First-principles data

Y2Sc4GaN7 [R3m, rhombohedral] by PET-OMat-S (machine-learned potential) => Hill shear modulus 96.34 GPa, Young's modulus (Voigt–Reuss–Hill average) 245.3 GPa, second-order elastic constant C11 340.9 GPa, second-order elastic constant C12 118.8 GPa, second-order elastic constant C13 82.84 GPa, second-order elastic constant C33 370.2 GPa